crystal	symmetry	case	theory	remark	result
AlB3P3As	Pm	-	DFT (r2SCAN)	-	computed smallest direct gap 0.793 eV
Zr2NiGe	P2_1/m	-	N12	-	formation energy -0.77 eV/atom
zinc-blende CdS	F-43m	+3% biaxial strain in the (111) plane, other dimensions held	PET-MAD-S 1.6 (machine-learned potential)	-	energy relative to the unstrained cell 18.82 meV/atom; mean in-plane stress, positive in tension 3.690 GPa
Cs3SbS3	R3m	-	DFT (r2SCAN)	-	formation energy -1.15 eV/atom
TaWMo4	Cmmm	biaxially strained by -1% in the (010) plane	DFT (r2SCAN)	-	density of states within about 0.2 eV of the Fermi level 0.446 states/eV per atom; energy relative to the unstrained cell 5.330 meV/atom; mean in-plane stress, positive in tension -5.522 GPa
AuGeSb	P2_13	-	BEEF-vdW	-	volume 23.8 Å³/atom
Hf2PtSe3Te3	Cm	-3% strain applied along the [010] axis	r2SCAN+D3(BJ)-ATM+SOC	doubtful: the gap is so narrow that the bands may be crossed or inverted	computed smallest direct gap 0.240 eV
ZrGe	Cmcm	biaxially strained by -3% in the (001) plane	DFT-LDA	-	density of states within about 0.2 eV of the Fermi level 0.312 states/eV per atom; mean Fermi velocity 4.444 10⁵ m/s; energy relative to the unstrained cell 26.73 meV/atom; mean in-plane stress, positive in tension -8.104 GPa
Ti2Fe3P2	R3m	-	hybrid DFT (HSE06)	-	density 6.616 g/cm³; mean distance to the nearest neighbour 2.333 Å; lattice constant a 3.869 Å; lattice constant c 18.89 Å; mean distance from the Fe site to its first shell of neighbours 2.490 Å
TaHfWMo	P4mm	in the TaNbWMo lattice	SCAN+rVV10	-	computed band gap 0.00 eV
KRhSe2	R3m	-	TASK	-	hole mass (harmonic mean over directions) 1.320 m_e
stannite Cu2MnSnS4	I-42m	biaxially strained by +0.5% in the (110) plane	PET-OMat-S (machine-learned potential)	-	lowest optical phonon at the zone centre (negative if imaginary) 71.24 cm⁻¹